compound & symmetry & system & theory & remark & equilibrium E$_{a}$ for Ir-vacancy-assisted diffusion from the ground-state site, Ir-rich [eV] & equilibrium activation energy Q for diffusion via Ir vacancies in the O-rich limit, measured from its lowest-energy site [eV] \\
\hline
IrO$_{2}$ & P4$_{2}$/mnm & solute Na atoms, chemical potentials bounded by the elemental phases or spontaneous vacancy formation, competing compounds not considered & optB86b-vdW on r²SCAN geometries & the same calculation in r2SCAN missed its lab check; this route is in doubt & 6.89 & 4.05 \\